First-principles data

Task: estimate the r2SCAN result for Zn3Ca3Ba (R-3m, rhombohedral).
Answer: magnetization M 0.0 μ_B/atom

Q: What does r2SCAN give for Ru2Cr2N (R-3m, rhombohedral)?
A: The magnetization M is 0.0 μ_B/atom.

Q: What does r²SCAN+U give for Co3AgTl2F12 (R-3m, rhombohedral)?
A: The magnetization M is 0.2 μ_B/atom.

Task: estimate the r2SCAN result for Ga5NiGd3 (P-62m, hexagonal).
Answer: magnetization M 0.8 μ_B/atom

Q: What does r2SCAN give for ordered NaHg0.5Zn0.5F4 (P-1, triclinic)?
A: The magnetization M is 0.0 μ_B/atom.

Q: What does r2SCAN give for ZnIr2Ca2 (C2/c, monoclinic)?
A: The magnetization M is 0.1 μ_B/atom.

Task: estimate the r²SCAN+rVV10 result for cerium monotelluride (CeTe) (Pm-3m, cubic).
Answer: magnetization M 0.9 μ_B/atom

Q: What does r2SCAN give for MnZn4Se4S (Imm2, orthorhombic)?
A: The magnetization M is 0.0 μ_B/atom.

Q: What does r2SCAN give for Sn4AgCo (C2/c, monoclinic)?
A: The magnetization M is 0.1 μ_B/atom.

Q: What does r²SCAN+U+rVV10 give for PdCu3Br8 (C2/m, monoclinic)?
A: The magnetization M is 0.0 μ_B/atom.

Q: What does r2SCAN give for Na4NpO5 (I4/m)?
A: The magnetization M is 0.0 μ_B/atom.

Q: What does r2SCAN give for V5GaGe2 (I4/mcm)?
A: The magnetization M is 0.0 μ_B/atom.

Q: What does r2SCAN give for UPd2Ga (Pnma)?
A: The magnetization M is 0.0 μ_B/atom.

Task: estimate the r²SCAN+rVV10 result for ZrTiTe3 (P21/m).
Answer: magnetization M 0.0 μ_B/atom

Q: What does r²SCAN+U give for CrLiNa2Cl6 (R3, rhombohedral)?
A: The magnetization M is 0.3 μ_B/atom.

Q: What does r2SCAN give for Ni8CoY3 (R-3m, rhombohedral)?
A: The magnetization M is 0.2 μ_B/atom.